crystal & space group & case & method & remark & result \\
\hline
amorphous Al2O3 with 7.2 OH per nm² & - & reaction Ru(tmm)(CO)3 → Ru(tmm)(CO)2* + CO (Ru(tmm)(CO)3 = tricarbonyl(trimethylenemethane)ruthenium) at a full inhibitor layer of acetylacetone (enol) (bound by Hacac + OH* → C5H7O2* + H2O; 3.6 per nm²), less one molecule per cell,, 1.11 nm² cell, gas at 10 Pa & transition-state theory on optB88-vdW//r2SCAN+rVV10 & not checked against measurements; an unconfirmed saddle; one patch of a glass that a learned potential made; the slab has a lower form; with estimated vibrations & log10 of the net rate per site in s⁻¹ at 150 °C, ignoring competing reactions -18.5; log10 of the net rate per site in s⁻¹ at 250 °C, ignoring competing reactions -15.0; log10 of the net rate per site in s⁻¹ at 350 °C, ignoring competing reactions -12.6 \\
bare (100) face of TiN & - & C atom (in C3H8N; bonded to 3 H and N) of the adsorbed product of the step Hf(NEtMe)4 → Hf(NEtMe)3* + NEtMe*, adsorbed at a surface density of 0.86 × 10¹⁴ per cm² & PBEsol ΔSCF on r2SCAN+rVV10 geometries & its lab check passed, but had no case like this; the product may have lower forms; the hole is probably overscreened in this small cell & BE(C 1s) relative to the Fermi edge with single-line experimental calibration 286.08 eV \\
gas-phase dissociative ionization e⁻ + Si(nPr)F3 → Si(nPr)F2⁺ + F + 2 e⁻ & - & - & r2SCAN-D4//ωB97X-D3(BJ) & not checked against measurements & minimum energy thermochemically required for the reaction at 0 K 14.11 eV \\
the gas-phase dissociation Hf(SiCl3)Cl3⁺ (rearranged) → Hf(SiCl3)Cl2⁺ (rearranged) + Cl & - & - & ωB97M-V//ωB97X-D3(BJ) & not checked against measurements & ΔE of dissociation at 0 K 2.84 eV \\
Gd–Ce co-doped polar o-phase ZrO$_2$ (Pca2_1) with Gd on 6.25% and Ce on 3.12% of cation sites, compensated by vacancies on 1.56% of O sites & - & no applied stress, random alloy modelled by one Zr$_{29}$Gd$_2$CeO$_{63}$ SQS, single-domain, axis convention: 1 the longest axis, 3 parallel to P on the fluorite-referenced branch & DFT (LDA) & not checked against measurements & d33 -3.5 pm/V; d31 1.7 pm/V; d32 -3.7 pm/V; d15 0.1 pm/V; d24 11.0 pm/V; clamped-film piezoelectric coefficient d33,f along c -4.23 pm/V \\
gaseous boron trifluoride (BF3) & - & B atom (bonded to 3 F), free gas-phase molecule & r2SCAN ΔSCF on r2SCAN+rVV10 geometries & - & B 1s binding energy (referenced to the vacuum level, calibrated to one measured line) 202.91 eV; B 1s core-level shift with respect to B bound to 3 Cl atoms in gaseous BCl$_3$ 2.93 eV; initial-state component of the B 1s binding energy shift with respect to B coordinated by 3 Cl atoms in gaseous BCl$_3$ 0.44 eV; B 1s BE shift due to final-state effects, referenced to B with 3 bonded Cl neighbors in BCl$_3$ vapor 2.49 eV \\
amorphous HfO2 on monolayer MoS2 & - & O atom (bonded to 4 Hf at 2.09 to 2.43 Å; 2.6 Å from the defect's centre; 3.0 Å into the amorphous HfO2 from the interface) at an O dangling bond (backed by two Hf) (charge -1; 1.2 Å into the amorphous HfO2 from the interface) in a stack & PBEsol ΔSCF on HSE06+D3(BJ) geometries & atoms' shifts narrowly missed their lab check; one small model of the interface & O 1s binding energy shift with respect to the same atom without the defect -0.39 eV; initial-state contribution to the O 1s core-level shift relative to the same atom without the defect -0.41 eV; final-state term of ΔE$_B$(O 1s) relative to the same atom in the defect-free model 0.02 eV \\
gas-phase dissociative ionization e⁻ + InMe(tBu) → In(tBu) + CH3⁺ + 2 e⁻ & - & - & CCSD(T)//ωB97X-D3(BJ) & not checked against measurements & minimum energy thermochemically required for the reaction at 0 K 10.93 eV \\
H interstitial near the amorphous Al$_2$O$_3$/amorphous InGa$_3$Zn$_2$O$_8$ interface & - & on the a-InGa$_3$Zn$_2$O$_8$ side, 1.3 Å from interface 2, bonds: 1 O at charge +1, 1 Ga and 1 In at charge -1, Fermi level at the valence band maximum of a-InGa$_3$Zn$_2$O$_8$, chemical potential from H$_2$ molecules & HISS & one site in one model; not converged with the cell's size; its depth differs with its charge; not checked against measurements & ΔH$_f$ (q = -1) 5.03 eV \\
gas-phase dissociative electron attachment e⁻ + GeEtCl → GeEt + Cl⁻ & - & - & CCSD(T)//ωB97X-D3(BJ) & not checked against measurements & minimum energy thermochemically required for the reaction at 0 K 0.61 eV \\
hydrogenated amorphous silicon nitride (SiN:H) with 20% H (modelled as Si44N62H26) & - & reaction Si-N + HBr → Si-Br + H-N of one molecule with one Si-N bond, at one 1.74 Å bond picked for a low transition state, with the attacked Si bonded to 4 N, and the leaving N to 1 H and 2 Si at angles of 115° and 124° to the bond & PBE0-D3(BJ) on r2SCAN+rVV10 geometries & the same calculation in r2SCAN+rVV10 missed its lab check on reaction energies; the glass is a bond-switching model; the molecule falls apart with no barrier; the attacked bond doesn't fully break; includes a lasting rearrangement of the glass & E(product) − E(empty glass) − E(free molecule) -0.76 eV \\
cubic copper (Cu) & Fm$\bar{3}$m & Zn on Cu's site at the 1/2⟨110⟩ 60° dislocation, Burgers vector b = 1/2⟨110⟩, ξ = ⟨110⟩, glide on (111), linear defect density of 1 per 7.6 Å & RPBE on PBEsol geometries & the same calculation in r2SCAN missed its lab check & E$_b$ to the dislocation, positive if attractive 0.06 eV \\
monoclinic hafnium oxide & - & O monovacancy next to a Nb substitutional on Hf (V$_{O}$–Nb$_{Hf}$), 4-fold Hf-coordinated O site, mean distance 2.20 Å, total magnetic moment 0 μB for q = +1 and 1 μB for q = 0 & DFT-HSE06 & the host also self-traps holes; such values missed their lab check & PL FWHM (0 K, hole capture, initial charge 0) 0.50 eV \\
reaction Ir(acac)(CO)2* + H* → Ir(CO)2* + Hacac* on Si-terminated IrSi(011) (axes b < a < c) & - & Hacac: acetylacetone (enol), acac: acetylacetonate & RPBE//rev-vdW-DF2 & only an estimate, as no saddle converged & E$_a$ relative to separately adsorbed reactants 0.99 eV \\
the reaction CH3NH* → CH3* + NH* on Si-terminated hexagonal MoSi2(10-11) & - & - & RPBE//rev-vdW-DF2 & - & intrinsic activation energy of the surface step, from the adsorbed reactant 2.33 eV \\
quartz (silica) & P3$_2$21 & Ag in an interstitial position (Ag$_{i}$), energetically preferred configuration in each charge state & DFT-HSE06 & a doubtful state; it may have changed its form; not checked against measurements & (+1/-1) charge transition level above the VBM at +2% biaxial strain in the (001) plane 5.379 eV \\
SrTiO$_3$ in the perovskite structure with 1 Ta and 1 N substituting for Ti and O, respectively, per 8 f.u. & - & stress-free P1 cell, most stable ordering found, pseudocubic frame with a ≤ b ≤ c & r2SCAN+rVV10 & not checked against measurements & unit-cell edge length a 3.897 Å; lattice parameter b 3.898 Å; lattice constant c 3.954 Å; cell volume divided by the number of formula units 60.05 Å^3; mean interoctahedral B–X–B bond angle 171.2 deg \\
amorphous In-Ga-Zn-O (In:Ga:Zn = 3:2:1) & - & Ga atom (neighbours O at 1.80, 1.89 and 1.90 Å; nearest metal Zn at 2.66 Å; 1.83 Å from the defect) with the most spin in its sphere at an O vacancy holding one H (charge 0; as H on metal; the missing O was bonded to 1 Ga and 3 Zn; nearest metals Zn at 1.7 Å, Ga at 1.8 Å, Zn at 2.0 Å, In at 3.2 Å and Ga at 3.5 Å) & LAK on r2SCAN geometries & not checked against measurements; a learned potential made the glass; the isotropic part lacks core polarization; this form is never the stable one in HSE06 & isotropic hyperfine parameter for ⁶⁹Ga 1687 MHz; principal hyperfine parameter A$_{ii}$(⁶⁹Ga), smallest by absolute value 1607 MHz; principal ⁶⁹Ga HFCC (middle in magnitude) 1611 MHz; largest-magnitude principal value of the ⁶⁹Ga hyperfine tensor 1843 MHz \\
water-induced Ge–O bond scission in aqueous GeCl$_2$(OH)-OGeH$_3$ (a molecular model of GeO$_2$) & - & associative pathway in pure water, 3 extra explicit H2O & LC-ωPBE-D3(BJ)/SMD//B3LYP-D4 & this method missed its lab check & effective activation Gibbs energy at 25 °C (maximum rise above the lowest preceding minimum, reactants included) 33.6 kJ mol⁻¹; decadic logarithm of the Eyring–Polanyi rate per bond in s⁻¹ at 25 °C in neat water 6.9 \\
CCC adsorbed on Si-terminated ZrSi2(021) (axes c < a < b) & - & - & rev-vdW-DF2 & - & net QTAIM charge on the adsorbate -2.38 e; ΔΦ$_{ads}$ at an area of 0.92 nm² per adsorbate 0.06 eV; highest harmonic wavenumber of the adsorbate 1777 cm^-1 \\
Si0.5Ge0.5(100)-(2×1), with one Cl on each dimer atom, after replacing 6.5 Cl per nm² by F & - & removal of one surface atom as GeF4(g), 1.23 nm² cell & r2SCAN+rVV10 & not checked against measurements; a rebuilt layer, which a real surface needn't reach; an upper bound; one random arrangement of the alloy & E$_{rem}$, lowest value among the sites found, any ligands sourced from the surface 6.14 eV \\
vapor-phase ligand metathesis of ZrF$_4$ with Zn(C$_2$H$_5$)$_2$ giving Zr(C$_2$H$_5$)F$_3$ and Zn(C$_2$H$_5$)F & - & - & ωB97X-D3(BJ) & - & change in entropy from reactants to products at 298 K and 1 bar 21.8 J/(mol K); ΔZPE_rxn -2.1 kJ mol⁻¹ \\
Sn-substituted RuAl(100) (Al-terminated, one Al → Sn, site depth 2.8 Å) & - & - & rev-vdW-DF2 & - & vertical position of Sn above the clean surface's outermost atoms -2.78 Å; shift of Sn from its lattice site 0.04 Å; Sn–Ru nearest-neighbour distance 2.63 Å; Sn–Al nearest-neighbour distance 2.91 Å; AIM atomic charge q_Sn 0.53 e; max. host atom displacement 0.13 Å \\
TS2 for Si–Ge bond cleavage in SiH(GeH$_3$)(OH)-GeH$_3$ (SiGe cluster model) by aqueous OH⁻ & - & 3 further explicit waters, etchant at 1 mol/L, associative path; at this point: Si-Ge breaks & B3LYP-D4/C-PCM & - & internuclear distance of the scissile Si–Ge bond to the leaving group 3.126 Å; modulus of the imaginary frequency ω$_i$ 67 cm^-1 \\
amorphous In-Ga-Zn-O (In:Ga:Zn = 1:3:6) & - & O atom (bonded to 2 Ga and 1 Zn; 3.18 Å from the defect) at interstitial H (charge -1; as a hydroxyl; nearest metals Ga at 2.4 Å, Zn at 2.6 Å, In at 2.7 Å, In at 2.7 Å and Zn at 3.0 Å) & DFT-r2SCAN & such values missed their lab check; a learned potential made the glass; metals trap two of the electrons, and in HSE06 such forms are almost never as stable as charge +1 & ¹⁷O C_Q 4.81 MHz; quadrupolar asymmetry parameter η$_Q$ 0.58 \\
diffusion of the interstitial H in bulk CsCl-type RhAl & - & - & DFT-r2SCAN & not checked against measurements & activation energy for migration 0.34 eV \\
reaction Co(EtCp)* → Co(cyclo[C(CHCH3)CHCHCHCH])* + H* on Al/Co-terminated CoAl(110) & - & - & rev-vdW-DF2 & this method missed its lab check; the program warned about an electronic state & intrinsic activation energy of the surface step, from the adsorbed reactant 0.68 eV \\
Zn/Zr co-doped zinc-blende GaN (8.33% Zn and 8.33% Zr, as fractions of cation sites) & - & 0 GPa, Ga$_{40}$Zn$_4$Zr$_4$N$_{48}$ quasirandom supercell, single configuration & r2SCAN+rVV10 & - & ECN(N) 4.0; mean interatomic distance from N to its bonded neighbors 1.963 Å \\
SiN adsorbed on Al/Ir-terminated IrAl(110) & - & - & rev-vdW-DF2 & - & net QTAIM charge on the adsorbate -0.82 e; ΔΦ$_{ads}$ at an area of 1.02 nm² per adsorbate -0.13 eV; highest harmonic wavenumber of the adsorbate 702 cm^-1 \\
the reaction CO2* → CO* + O* on Rh(211) precovered with 15.0 O per nm² & - & 1.07 nm² cell & rev-vdW-DF2 & this method missed its lab check on clean surfaces' barriers; an adsorbed state may be short-lived; the barrier may be too high, as the path starts above the reactants' lowest state; the layer rearranges into a higher form than its reference, and a lower one may exist; the search may have missed a lower arrangement of the layer & E$_{TS}$ − E(separately adsorbed products) 0.58 eV \\
near-interface N dangling bond back-bonded to two Si and one Ga for Si$_3$N$_4$ on polar GaN faces & - & amorphous Si$_3$N$_4$ on GaN(0001) (Ga face), interface no. 1, 1.1 Å from the interface into the Si$_3$N$_4$ & TASK & one site in one model; the same calculation in HSE06 missed its lab check & energy of the 0/-1 transition level relative to the valence-band edge of GaN 1.11 eV \\
bilayer of WSSe (S-W-Se from the bottom) on MoSSe (Se-Mo-S from the bottom) in AbA BcB stacking & - & anion positions in capital letters, lowest plane first, strained to remove the lattice mismatch & HSE06-D3(BJ) on r2SCAN+rVV10 geometries & not checked against measurements & Δφ (electrostatic potential in vacuum, above minus below) -66.3 mV \\